First-principles data

When the reaction Ru(chd)(CO)2* + H2 → Ru(chd)(CO)2(H2) (which leaves the surface) on amorphous HfO2 with 6.7 OH per nm², carrying the product of Ru(chd)(CO)3 → Ru(chd)(CO)2* + CO (1.19 nm² cell, gas at 10 Pa) is calculated with transition-state theory on ωB97M-V//r²SCAN+rVV10 (remark: not checked against measurements; one patch of a glass that a learned potential made), the log10(net TOF / s⁻¹) at 150 °C, without competing reactions is -2.0, the log10(net TOF / s⁻¹) at 250 °C, without competing reactions is -0.7, the log10(net TOF / s⁻¹) at 350 °C, without competing reactions is 0.1 and the log10(net TOF / s⁻¹) at 450 °C, without competing reactions is 0.7. We ran transition-state theory on optB88-vdW//r²SCAN+rVV10 on the reaction [C4H9S]* + Hf(MeCp)2Me(OMe) → Me* + [C4H9S]Hf(MeCp)2(OMe) (Hf(MeCp)2Me(OMe) = methoxo(methyl)bis(methylcyclopentadienyl)hafnium) at a full inhibitor layer of butanethiol (bound by BuSH → C4H9S* + ½ H2; 6.1 per nm²) on clean W(110) (10 Pa gas pressure, 1.48 nm² cell) (remark: not checked against measurements; an inhibitor lifts off the surface, over an unknown barrier; from a constrained structure, not a true saddle; the final products' energy is unknown; with estimated vibrations) and found that its log10(net TOF / s⁻¹) at 150 °C, without competing reactions is -102.2, its log10(net TOF / s⁻¹) at 250 °C, without competing reactions is -83.7 and its log10(net TOF / s⁻¹) at 350 °C, without competing reactions is -71.1. We ran transition-state theory on r²SCAN+rVV10 on the reaction O-[C3H9Si]* + TiI4 → O-TiI3* + [C3H9Si]I at a full inhibitor layer of (dimethylamino)trimethylsilane (bound by SiMe3(NMe2) + H* → SiC3H9* + C2H7N; 2.8 per nm²), less one molecule per cell, on amorphous SiO₂ surface with an OH density of 4.1 nm⁻² (10 Pa gas pressure, 1.45 nm² cell) (remark: not checked against measurements; one patch of a glass that a learned potential made; the slab has a lower form; with estimated vibrations) and found that its log10(net TOF / s⁻¹) at 250 °C, without competing reactions is -16.6, its log10(net TOF / s⁻¹) at 400 °C, without competing reactions is -13.1 and its log10(net TOF / s⁻¹) at 550 °C, without competing reactions is -10.8. When the reaction SiMe2(C2H4CF3)(NMe2) → C7H15F3NSi* + H* (by C-H scission, on the surface's metal atoms; SiMe2(C2H4CF3)(NMe2) = (dimethylamino)dimethyl(3,3,3-trifluoropropyl)silane) on pristine (100) surface of TiN (10 Pa gas pressure, 1.16 nm² cell) is calculated with transition-state theory on optB88-vdW//r²SCAN+rVV10 (remark: r2SCAN+rVV10 missed its lab check on sticking probabilities; assumes that the H is carried off), the log10(net TOF / s⁻¹) at 150 °C, without competing reactions is -5.0, the log10(net TOF / s⁻¹) at 250 °C, without competing reactions is -4.8, the log10(net TOF / s⁻¹) at 350 °C, without competing reactions is -4.6 and the log10(net TOF / s⁻¹) at 450 °C, without competing reactions is -4.5. We ran transition-state theory on rev-vdW-DF2//r²SCAN+rVV10 on the reaction [C6H6N]* + TiBr4 → Br* + [C6H6N]TiBr3 at a full inhibitor layer of aniline (bound by aniline → C6H6N* + ½ H2; 5.4 per nm²), less one molecule per cell, on clean Cu(111) (10 Pa gas pressure, 1.48 nm² cell) (remark: not checked against measurements; a lower path may exist; from a constrained structure, not a true saddle; the top may be a constrained point on the way into the layer; with estimated vibrations) and found that its log10(net TOF / s⁻¹) at 250 °C, without competing reactions is -12.8, its log10(net TOF / s⁻¹) at 400 °C, without competing reactions is -10.0 and its log10(net TOF / s⁻¹) at 550 °C, without competing reactions is -8.2.